First-principles data

[r2SCAN meta-GGA] CsSc₇Ir₆Pt₂Al₃Te₂ in Pmmm, No. 47: cell volume per atom = 20.1 Å^3/atom
[r2SCAN meta-GGA] RhIr₃Si₂ (110) in P-4m2, No. 115: surface energy σ = 2.25 J/m^2
[the study of doping limits (r2SCAN+rVV10, against HSE06's band edges)] ordered CdTe₀.₅S₀.₅ in P3m1, No. 156: n-type pinning energy below the CBM = -0.83 eV, VBM-referenced Fermi energy at the hole-doping limit = -0.59 eV
[r2SCAN meta-GGA] Ti5N4 in I4/m, dilute Cu solute: dilute heat of solution of Cu = 2.77 eV, copper solution energy E_sol at saturation = 2.79 eV, Cu-induced volume change per dopant atom = -0.4 Å^3, ΔH_sol(saturation) − ΔH_sol(elemental reference) = 0.02 eV
[r2SCAN meta-GGA] Zr₃Ti₄Al₁₃ in P4/mmm, No. 123: formation energy from the elements = -0.46 eV atom⁻¹
[r2SCAN meta-GGA] Ga₅O₇ in Pc, No. 7: shear modulus = 56 GPa, Young's modulus of elasticity = 148 GPa
[derived from HSE06, and from the study of doping limits (r2SCAN, against HSE06's band edges)] BaSm₂PtO₅ in P4/mbm, No. 127: energy difference between the n-type and p-type doping limits = 1.85 eV
[r2SCAN+rVV10] Cd₂Al₄S₇ in Cmm2, No. 35: B_0 = 47 GPa
[r2SCAN meta-GGA] Sr2Ru3O8 in C2/m: theoretical density = 5.60 g/cm3, formation energy with respect to competing phases = 39 meV atom⁻¹, crystal binding energy relative to isolated atoms = 5.29 eV atom⁻¹
[r2SCAN+rVV10] La₂BiTaO₇ (110) in Cmcm, No. 63, against: InP (remark: about 0.9 eV more on a face of like energy; a learned potential puts a cut that couldn't be used 0.23 J/m² lower; the crystal distorts in a learned potential): semilocal IP = 3.89 eV, electron affinity E_ea calculated with a semilocal XC functional = 1.00 eV
[HSE06 hybrid DFT] TlBi₈In₂RhTa₄O₂₈ in P1, No. 1: calculated E_g (direct) = 3.24 eV, theoretical density = 8.86 g/cm3
[PBE0] Na₂Ca₁₁Mg₂₁Pt₂O₃₆ in Cm, No. 8: formation energy from the elements = -2.58 eV atom⁻¹
[r2SCAN meta-GGA] Na₂La₂AlV₂O₁₀ in I4/mmm, No. 139: shear modulus = 79 GPa, Young's modulus of elasticity = 201 GPa
[r2SCAN meta-GGA] ordered Rb₀.₅Na₀.₂₅Li₀.₂₅CaI₃ in C2/m, No. 12: formation energy from the elements = -1.74 eV atom⁻¹
[HSE06 hybrid DFT] Cu(BF4)F2 in P21/c: calculated E_g (direct) = 2.66 eV
[r2SCAN+rVV10] V2O5 in P1: theoretical density = 3.72 g/cm3, formation energy with respect to competing phases = 43 meV atom⁻¹, crystal binding energy relative to isolated atoms = 5.91 eV atom⁻¹ [experiment: V2O5 (Pmmn): cohesive energy 5.6292 eV per atom (0 K); V2O5 (orthorhombic, Pmmn): density 3.35 g/cm³ (theoretical density)]
[r2SCAN+rVV10] AgTaS₃ in Cmcm, No. 63: theoretical density = 6.97 g/cm3, formation energy with respect to competing phases = -29 meV atom⁻¹, crystal binding energy relative to isolated atoms = 4.96 eV atom⁻¹, density of states at the Fermi level = 0.02 per eV per atom [experiment: AgTaS3 (phase not stated): density 6.82 g/cm³ (orthorhombic, layered)]
[r2SCAN meta-GGA] Y₂MgNiO₆ in P2₁/c, No. 14: shear modulus = 98 GPa, Young's modulus of elasticity = 249 GPa
[r2SCAN meta-GGA] ScCo₂In in Pmma, No. 51 (remark: the magnetic order is undecided): largest atom-resolved magnetic moment = 1.90 Bohr magnetons, net magnetization = 0.00 T, magnitude of the spin polarisation of the Fermi-level density of states = 0.00 %, E(lowest non-FM order) − E(FM) = -1 meV per magnetic atom
[r2SCAN meta-GGA] Lu₃Mg₂GaGe₂O₁₂ (11-2) in P1, No. 1: surface energy σ = 1.53 J/m^2
[r2SCAN meta-GGA] La3GeSe2 in Immm: net magnetization = 0.00 μB per atom
[r2SCAN meta-GGA] GaF₃ (110) in Pm-3m, No. 221: VBM depth below vacuum = 10.57 eV
[r2SCAN+rVV10] Cs₃BiO (01-12) in P3₁, No. 144 (remark: may be polar): surface energy σ = 0.30 J/m^2
[HSE06 hybrid DFT] KSb in P2₁/c, No. 14: calculated E_g (direct) = 1.25 eV, calculated SOC-corrected band gap = 1.18 eV [experiment: band gap 0.9 eV]